Calculated properties

HSE06 run on trigonal InGeO₃ (P3̄1m, trigonal) finished: lattice thermal conductivity (LTC) along the highest-LTC direction, HSE06-BTE, 300 K = 25.18 W m-1 K-1
HSE06 run on tetragonal Cu₂GaAlS₄ (I4̄, tetragonal) finished: lattice thermal conductivity (LTC) along the highest-LTC direction, HSE06-BTE, 300 K = 6.95 W m-1 K-1